Task: estimate the the mean of r²SCAN and BEEF-vdW result for O/Rh(111) after exposure to 10 L of O₂ at 450 K.
Answer: adsorption energy E_ads of the final O adatoms -1.39 eV and average oxygen chemisorption energy -1.79 eV

Task: estimate the r²SCAN (VASP, free layers: 2, k points: 12, layers: 4) result for O₂ on an Ir(111)-supported Pt monolayer with no preadsorbed species.
Answer: activation energy for O₂ dissociation 0.60 eV, O₂ dissociative adsorption energy E_ads -1.24 eV and initial work function before O₂ adsorbs 5.57 eV

Task: estimate the r²SCAN (VASP, free layers: 2, k points: 12, layers: 4) result for O/Zr(0001).
Answer: E_ads(O) at 1/4 ML -6.30 eV and ν(O–surface) at 1/4 ML coverage 435 cm⁻¹

Q: What does RPA (VASP, free layers: 2, layers: 4) give for oxygen adsorbed on Fe(110) strained by +3%?
A: The E_ads(O) at 1/4 ML is -3.19 eV.

Q: What does r²SCAN (VASP, relaxed, k points: 4) give for arsenic incorporated in the film on the silicon site surrounded by 5 titanium and 2 silicon atoms (site 11) in sample 6 of silicon contacted with amorphous Ti₀.₅₀Si₀.₅₀?
A: The segregation energy E_seg from the bulk is -0.14 eV, the electron barrier height shift is -0.014 eV and the added volume ΔV from the dopant is 2.24 Å3.

Q: What does r²SCAN (our DFT code, on VASP's structure, k points: 4) give for Si₀.₅Ge₀.₅ contacted by an amorphous Ti₀.₃₃(Si,Ge)0.67 film containing arsenic on germanium site 5 (adjacent to 5 Ti, 1 Ge and 1 Si, sample 2)?
A: The segregation energy E_seg from the bulk is -1.08 eV and the electron barrier height shift is -0.027 eV.

Task: estimate the r²SCAN (our DFT code, free layers: 2, k points: 12, layers: 4) result for O/Tc(1 ML)/Rh(111) (ε = +5.5%).
Answer: E_ads(O) at 1/4 ML -4.20 eV and adsorption energy E_ads of the O added between 1/4 and 1/2 ML -3.81 eV

Q: What does r²SCAN (our DFT code, on VASP's structure, k points: 4) give for antimony incorporated in the film on the silicon site surrounded by 1 titanium and 3 silicon atoms (site 1) in sample 10 of silicon contacted with amorphous Ti₀.₅₀Si₀.₅₀?
A: The segregation energy E_seg from the bulk is -0.67 eV and the electron barrier height shift is -0.071 eV.

Q: What does BEEF-vdW (VASP, free layers: 2, k points: 12, layers: 4) give for O on Pd/Pd/Pt(111) (ε = +2.2%)?
A: The E_ads(O) at 1/4 ML is -1.22 eV, the adsorption energy E_ads of the O added between 1/4 and 1/2 ML is -0.66 eV and the incremental adsorption energy of O from 1/2 to 1 ML coverage is 0.43 eV.

Task: estimate the r2SCAN result for a Σ11(113) grain boundary in rhodium with silicon replacing the host atom at the small-volume site.
Answer: GB segregation energy E_seg per defect 0.0200 eV, grain boundary energy (GBE) 0.52 J/m², grain boundary excess volume 1.13 Å and GB resistance-area product (RA) 0.715 fΩ m²

Task: estimate the r2SCAN result for a (10-14) grain boundary in Ru, second form, with its tight atom taken out.
Answer: GB segregation energy E_seg per defect -2.32 eV, grain boundary energy (GBE) 2.185 J/m², grain boundary excess volume 0.293 Å and GB resistance-area product (RA) 0.612 fΩ m²

Task: estimate the BEEF-vdW (VASP) result for oxygen on Nb(110), after 1.23 L of O2 at 350 K.
Answer: adsorption energy E_ads of the final O adatoms -4.54 eV and average oxygen chemisorption energy -4.58 eV

Task: estimate the r²SCAN (VASP, free layers: 2, k points: 12, layers: 4) result for O adsorbed on monolayer Tc on Pd(111).
Answer: E_ads(O) at 1/4 ML -4.04 eV and adsorption energy E_ads of the O added between 1/4 and 1/2 ML -3.61 eV

Task: estimate the r²SCAN (our DFT code, unrelaxed) result for C_Ge at the a-Ti₀.₃₃(Si,Ge)0.67/Si₀.₅Ge₀.₅ contact (plane 2, site 3, 1 Ge + 3 Si neighbours, sample 1).
Answer: segregation energy E_seg from the bulk 0.06 eV and electron barrier height shift 0.012 eV

Q: What does kinetic Monte Carlo on BEEF-vdW (VASP) give for oxygen on Mo(110), after 300 L of O2 at 600 K?
A: The atomic oxygen coverage Θ is 0.99 ML.

Q: What does the mean of r²SCAN and BEEF-vdW give for oxygen adsorbed on Ir(111) strained by +6.5%?
A: The E_ads(O) at 1/4 ML is -2.36 eV, the adsorbate-induced work function change at 1/4 ML is -0.06 eV, the ν(O–surface) at 1/4 ML coverage is 372 cm⁻¹ and the energy change on swapping the surface and subsurface layers under oxygen is 0.00 eV/atom.

Q: What does HSE06 (VASP, unrelaxed, spin: True, spin orbit: False) give for the Sb dopant occupying Si site 4 in plane 2 of an amorphous Co₀.₅₀Si₀.₅₀ contact to Si (1 Co and 4 Si nearest neighbors, sample 2)?
A: The segregation energy E_seg from the bulk is -1.06 eV and the electron barrier height shift is -0.370 eV.

Task: estimate the the mean of r²SCAN and BEEF-vdW result for O on Ir/Ir/Pd(111) (ε = +0.6%).
Answer: E_ads(O) at 1/4 ML -1.81 eV, adsorption energy E_ads of the O added between 1/4 and 1/2 ML -1.48 eV, incremental adsorption energy of O from 1/2 to 1 ML coverage -0.77 eV, adsorbate-induced work function change at 1/4 ML 0.11 eV, ν(O–surface) at 1/4 ML coverage 417 cm⁻¹ and energy change on swapping the surface and subsurface layers under oxygen 0.00 eV/atom

Q: What does r2SCAN give for the phosphorus dopant replacing silicon at site 1 of atomic plane 4 (coordinated by 4 Si) at the interface between silicon and amorphous Ti₀.₅₀Si₀.₅₀, sample 3?
A: The added volume ΔV from the dopant is 2.66 Å3, the E_res after dopant removal is 0.0016 eV and the magnitude of the volume change remaining once the dopant is removed is 0.014 Å3.

Q: What does CCSD(T) at the basis limit give for the reaction of HF and H2O with F(H3SiO)2Si-OSiH3?
A: The barrier is 0.250 eV and the energy change of the reaction is -0.124 eV.

Q: What does r2SCAN give for P for Si in plane 1 (site 1, with 2 Ge and 2 Si as neighbours) at a contact of amorphous Ti0.33(Si,Ge)0.67 on Si0.5Ge0.5, sample 2?
A: The added volume ΔV from the dopant is -1.43 Å3, the E_res after dopant removal is 0.00038 eV and the magnitude of the volume change remaining once the dopant is removed is 0.026 Å3.

Q: What does HSE06 give for the O jump along Si⁰→Si²⁺→O at the SiO₂/Si(001) interface (structure A, entry no. 20, r(Si–Si) = 2.36 Å, θ(Si–O–Si) = 139°)?
A: The formation energy (reference: atom in c-Si) is -0.96 eV.

Task: estimate the HSE06 (our DFT code, unrelaxed) result for the boron dopant replacing silicon at site 2 of atomic plane 3 (coordinated by 4 Si) at the interface between silicon and amorphous Ti₀.₅₀Si₀.₅₀, sample 10.
Answer: segregation energy E_seg from the bulk -0.59 eV and electron barrier height shift 0.729 eV

Q: What does BEEF-vdW (VASP) give for O adsorbed on monolayer Rh on Ru(0001) after exposure to 10 L of O₂ at 450 K?
A: The adsorption energy E_ads of the final O adatoms is -1.59 eV and the average oxygen chemisorption energy is -1.66 eV.

Q: What does r2SCAN give for a Σ5 (310) CSL boundary in Mo with S-for-Mo substitution at the large-volume site?
A: The GB segregation energy E_seg per defect is -2.44 eV, the grain boundary energy (GBE) is -0.65 J/m², the grain boundary excess volume is 1.07 Å and the GB resistance-area product (RA) is 1.244 fΩ m².

Q: What does PET-MAD (a learned potential) give for a Σ5(310) GB (form II) in Cu with C_i in void 2 and O_Cu at the large-volume site?
A: The GB segregation energy E_seg per defect is -0.69 eV, the grain boundary energy (GBE) is 0.18 J/m² and the grain boundary excess volume is 0.995 Å.

Q: What does r2SCAN give for Sb for Ge in plane 1 (site 4, with 2 Ti, 2 Ge and 1 Si as neighbours) at a contact of amorphous Ti0.33(Si,Ge)0.67 on Si0.5Ge0.5, sample 2?
A: The added volume ΔV from the dopant is 7.85 Å3, the E_res after dopant removal is 7e-05 eV and the magnitude of the volume change remaining once the dopant is removed is 0.10 Å3.

Task: estimate the HSE06 result for P hopping along Si²⁺-O-Si²⁺ at a Si(001)/SiO2 interface, model B (across 8: Si-O-Si 138°).
Answer: formation energy (reference: atom in c-Si) 2.35 eV

Q: What does r²SCAN (CP2K, relaxed, force limit: 0.5, mesh: 1) give for Si migration along O-Si⁴⁺-O at the Si(110)/SiO₂ interface under +3.2% strain (model A, around site 8, Si-O-Si angles 129° and 153°)?
A: The diffusion barrier is 0.54 eV.

Task: estimate the the mean of r²SCAN and BEEF-vdW result for O/Re(1 ML)/Tc(0001) (ε = +6.5%).
Answer: E_ads(O) at 1/4 ML -3.93 eV and energy change on swapping the surface and subsurface layers under oxygen -0.22 eV/atom

Q: What does HSE06 give for diffusion of hydrogen via Si⁰–Si²⁺–O in Si(001)/SiO₂ interface model B (entry 20, d(Si–Si) = 2.36 Å, ∠Si–O–Si = 142°)?
A: The diffusion barrier is 1.31 eV.

Q: What does HSE06 (PySCF) give for the pathway for AlCl insertion into the H₃C-SiH₃ bond?
A: The singlet–triplet gap of the inserting species is 269.79 kJ/mol.